{"compound": "4H-SiC", "space_group": "P63mc", "system": "Mo on Si's site, 4H polytype, quasi-cubic (k) Si site, charge +1, 1 unpaired electron, no free-carrier scattering, 1e20 defects/cm³, averaged over directions", "method": "r²SCAN + T-matrix and Boltzmann transport", "remark": "this method missed its lab check on dopants that give free carriers; the defect's scattering is probably a little low; leaves out scattering by the defect's spin or reorientation; rough, as its electronic state depends on the k-points", "lattice thermal conductivity at 300 K (with only the defect's force-constant change) [W/(m K)]": 253}
{"compound": "GaInO4Zn", "space_group": "R3m", "system": "Sc_Zn, ordered model, charge +1, no free-carrier scattering, 1e20 defects/cm³", "method": "PBEsol (partly with r²SCAN force constants) + T-matrix and Boltzmann transport", "remark": "the same calculation in r2SCAN missed its lab check on dopants that give free carriers; the defect's scattering is probably a little low; the real, disordered material conducts heat much less well", "lattice thermal conductivity at 300 K (along c) [W/(m K)]": 16.3}